{"compound": "monoclinic ordered Sc2Se0.5S2.5", "space_group": "C2/m", "system": "interstitial Sc (Sc_{i})", "method": "HSE06", "remark": "further charges may be stable", "transition level above valence band (+3/+2) [eV]": 0.83, "transition level below conduction band (+3/+2) [eV]": 0.16, "transition level above valence band (+2/+1) [eV]": 0.92, "transition level below conduction band (+2/+1) [eV]": 0.07, "transition level above valence band (+1/0) [eV]": 0.97, "transition level below conduction band (+1/0) [eV]": 0.02}
{"compound": "monoclinic CsTeSe3", "space_group": "P2_1/c", "system": "Cs-site vacancy (V_{Cs})", "method": "HSE06", "transition level above valence band (0/-1) [eV]": 0.03, "transition level below conduction band (0/-1) [eV]": 1.28}
{"compound": "orthorhombic TlAgTe", "space_group": "Pnma", "system": "I substituting for Te (I_{Te})", "method": "r²SCAN+rVV10 with HSE06 band edges", "transition level above valence band (+1/0) [eV]": 1.08, "transition level below conduction band (+1/0) [eV]": 0.00}
{"compound": "triclinic BiZn2VO6", "space_group": "P-1", "system": "Li substituting for Zn (Li_{Zn}), Wyckoff position 2i (0.28, 0.39, 0.67)", "method": "r²SCAN with HSE06 band edges", "transition level above valence band (0/-1) [eV]": 0.97, "transition level below conduction band (0/-1) [eV]": 3.07}
{"compound": "ScGa3N4", "space_group": "Cm", "system": "Ga vacancy, site 2a at 0.5 0 0.49", "method": "HSE06", "remark": "further charges may be stable", "transition level above valence band (+3/+2) [eV]": 0.50, "transition level below conduction band (+3/+2) [eV]": 2.89, "transition level above valence band (+2/+1) [eV]": 1.53, "transition level below conduction band (+2/+1) [eV]": 1.85, "transition level above valence band (+1/-1) [eV]": 1.65, "transition level below conduction band (+1/-1) [eV]": 1.74}
{"compound": "cubic Ca3AsCl3", "space_group": "Pm-3m", "system": "C substituting for As (C_{As})", "method": "r²SCAN+rVV10 with HSE06 band edges", "transition level above valence band (+1/0) [eV]": 0.28, "transition level below conduction band (+1/0) [eV]": 2.45, "transition level above valence band (0/-1) [eV]": 1.12, "transition level below conduction band (0/-1) [eV]": 1.61}
{"compound": "orthorhombic NaTa3O8", "space_group": "Ibam", "system": "H interstitial (H_{i})", "method": "HSE06", "transition level above valence band (+1/0) [eV]": 4.22, "transition level below conduction band (+1/0) [eV]": 0.01}
{"compound": "Ca3VN3", "space_group": "Cmcm", "system": "N vacancy, site 8g at 0.19 0.62 0.25", "method": "DD-RSH-CAM", "transition level above valence band (+2/+1) [eV]": 0.57, "transition level below conduction band (+2/+1) [eV]": 1.75, "transition level above valence band (+1/0) [eV]": 1.67, "transition level below conduction band (+1/0) [eV]": 0.65}
{"compound": "argutite (germanium(IV) oxide)", "system": "Sb-vacancy pair (Sb_{Ge}–V_{Ge})", "method": "r²SCAN", "remark": "the host may rearrange around Sb_Ge–v_Ge(+1); the host may rearrange around Sb_Ge–v_Ge(0)", "transition level above valence band (+1/0) [eV]": 0.31}
{"compound": "3C-carborundum", "space_group": "F-43m", "system": "B-vacancy pair (B_{C}–V_{Si})", "method": "r²SCAN", "remark": "B_C–v_Si(0) can rearrange into a lower defect; B_C–v_Si(-1) can rearrange into a lower defect", "transition level above valence band (0/-1) [eV]": 0.79}
{"compound": "trigonal SnB2O3F2", "space_group": "P31m", "system": "O-site vacancy (V_{O})", "method": "HSE06", "remark": "further charges may be stable", "transition level above valence band (+2/0) [eV]": 2.79, "transition level below conduction band (+2/0) [eV]": 3.01, "transition level above valence band (0/-2) [eV]": 4.65, "transition level below conduction band (0/-2) [eV]": 1.15}
{"compound": "monoclinic germylpotassium", "space_group": "P2_1/m", "system": "Al substituting for Ge (Al_{Ge})", "method": "HSE06", "remark": "further charges may be stable", "transition level above valence band (+1/-1) [eV]": 2.14, "transition level below conduction band (+1/-1) [eV]": 0.97}
{"compound": "galena (PbS)", "space_group": "Fm-3m", "system": "Pb on S's site", "method": "r²SCAN+rVV10 with HSE06 band edges", "remark": "further charges may be stable", "transition level above valence band (+4/0) [eV]": 0.32, "transition level below conduction band (+4/0) [eV]": 0.49, "transition level above valence band (0/-1) [eV]": 0.46, "transition level below conduction band (0/-1) [eV]": 0.35}
{"compound": "Mg2BrCl3", "space_group": "R-3m", "system": "interstitial H", "method": "HSE06", "remark": "further charges may be stable", "transition level above valence band (+1/-1) [eV]": 3.83, "transition level below conduction band (+1/-1) [eV]": 2.69}
{"compound": "monoclinic Cu2MgSiTe3S", "space_group": "Cm", "system": "S-site vacancy (V_{S})", "method": "HSE06", "transition level above valence band (0/-1) [eV]": 1.45, "transition level below conduction band (0/-1) [eV]": 0.27, "transition level above valence band (-1/-2) [eV]": 1.59, "transition level below conduction band (-1/-2) [eV]": 0.13}
{"compound": "Ba2InSbSe5", "space_group": "Cmc21", "system": "Sb on In's site", "method": "DD-RSH-CAM", "remark": "further charges may be stable; By its imaginary polar vibration the perfect crystal would distort at 0 K, and these numbers are for the undistorted form", "transition level above valence band (+2/+1) [eV]": 0.68, "transition level below conduction band (+2/+1) [eV]": 1.03, "transition level above valence band (+1/0) [eV]": 0.74, "transition level below conduction band (+1/0) [eV]": 0.97}
{"compound": "monoclinic NbSeCl3", "space_group": "P2/c", "system": "H interstitial (H_{i})", "method": "r²SCAN+rVV10 with HSE06 band edges", "transition level above valence band (+1/0) [eV]": 0.84, "transition level below conduction band (+1/0) [eV]": 0.97, "transition level above valence band (0/-1) [eV]": 1.31, "transition level below conduction band (0/-1) [eV]": 0.50}
{"compound": "AgNb3O8", "space_group": "Ibam", "system": "Co on Nb's site, site 8j at 0.24 0.23 0", "method": "r²SCAN with HSE06 band edges", "remark": "further charges may be stable", "transition level above valence band (0/-1) [eV]": 0.85, "transition level below conduction band (0/-1) [eV]": 2.19, "transition level above valence band (-1/-2) [eV]": 1.18, "transition level below conduction band (-1/-2) [eV]": 1.86, "transition level above valence band (-2/-3) [eV]": 1.94, "transition level below conduction band (-2/-3) [eV]": 1.10}
{"compound": "tetragonal barium copper sulfide fluoride", "space_group": "P4/nmm", "system": "Mg substituting for Cu (Mg_{Cu})", "method": "r²SCAN with HSE06 band edges", "transition level above valence band (+1/-1) [eV]": 2.54, "transition level below conduction band (+1/-1) [eV]": 0.22}
{"compound": "alpha-Al2O3", "space_group": "R-3c", "system": "Ti on Al's site next to Zr on Al's site", "method": "HSE06", "transition level above valence band (-1/-2) [eV]": 7.76, "transition level below conduction band (-1/-2) [eV]": 0.35}
{"compound": "Zn2TiO4", "space_group": "P4322", "system": "Ti vacancy", "method": "r²SCAN with HSE06 band edges", "remark": "further charges may be stable", "transition level above valence band (-2/-3) [eV]": 1.81, "transition level below conduction band (-2/-3) [eV]": 2.35, "transition level above valence band (-3/-4) [eV]": 2.16, "transition level below conduction band (-3/-4) [eV]": 2.00}
{"compound": "monoclinic AgBi2Se3Cl", "space_group": "P2_1/m", "system": "N substituting for Se (N_{Se}), at (0.05, 0.25, 0.15) on a 2e lattice site", "method": "HSE06", "transition level above valence band (0/-1) [eV]": 0.00, "transition level below conduction band (0/-1) [eV]": 1.10}
{"compound": "wurtzite gallium monoarsenide", "system": "Mg substituting for Ga (Mg_{Ga})", "method": "r²SCAN with HSE06 band edges", "transition level above valence band (0/-1) [eV]": 0.04, "transition level below conduction band (0/-1) [eV]": 1.31, "measured": "GaAs (F-43m): defect level above the valence band 0.031 eV (for Mg, acceptor), defect level above the valence band 0.028 eV (for Mg, shallow acceptor)"}
{"compound": "monoclinic Ge(SO3)2", "space_group": "P2_1/c", "system": "N substituting for O (N_{O}), at (0.28, 0.17, 0.97) on a 4e lattice site", "method": "r²SCAN with HSE06 band edges", "transition level above valence band (0/-1) [eV]": 3.01, "transition level below conduction band (0/-1) [eV]": 2.06}
{"compound": "rhombohedral ordered Sn0.5Ge0.5Te", "space_group": "R3m", "system": "H interstitial (H_{i})", "method": "HSE06", "transition level above valence band (0/-1) [eV]": 0.00, "transition level below conduction band (0/-1) [eV]": 0.28}
{"compound": "monoclinic HfO2", "space_group": "P21/c", "system": "Sn on Hf's site next to Ta on Hf's site", "method": "HSE06", "transition level above valence band (+1/-1) [eV]": 4.29, "transition level below conduction band (+1/-1) [eV]": 1.40}
{"compound": "orthorhombic ordered Mg0.25Cd0.5Zn0.25O", "space_group": "Imma", "system": "Zn-site vacancy (V_{Zn})", "method": "r²SCAN with HSE06 band edges", "transition level above valence band (-1/-2) [eV]": 0.49, "transition level below conduction band (-1/-2) [eV]": 1.44}
{"compound": "monoclinic La3ONS2", "space_group": "C2/m", "system": "Zr substituting for La (Zr_{La}), Wyckoff position 4i (0.39, 0, 0.05)", "method": "HSE06", "transition level above valence band (+1/0) [eV]": 2.88, "transition level below conduction band (+1/0) [eV]": 0.04}
{"compound": "ScInS3", "space_group": "Cmc21", "system": "F on S's site, site 4a at 0 0.06 0.75", "method": "r²SCAN+rVV10 with HSE06 band edges", "transition level above valence band (+1/-1) [eV]": 1.66, "transition level below conduction band (+1/-1) [eV]": 1.01}
{"compound": "wurtzite aluminium nitride", "system": "interstitial N (N_{i})", "method": "r²SCAN", "transition level above valence band (+3/+2) [eV]": -0.53, "transition level above valence band (+2/+1) [eV]": -0.03, "transition level above valence band (+1/0) [eV]": 1.70, "transition level above valence band (0/-1) [eV]": 2.13, "transition level above valence band (-1/-3) [eV]": 4.40}
{"compound": "tetragonal Ca2Ge7O16", "space_group": "P-4b2", "system": "La substituting for Ca (La_{Ca})", "method": "r²SCAN with HSE06 band edges", "remark": "further charges may be stable", "transition level above valence band (+1/-1) [eV]": 5.00, "transition level below conduction band (+1/-1) [eV]": 0.06}
{"compound": "AgAlGe2O6", "space_group": "C2/c", "system": "Sr on Ag's site", "method": "HSE06", "remark": "further charges may be stable", "transition level above valence band (+1/-1) [eV]": 3.11, "transition level below conduction band (+1/-1) [eV]": 0.13}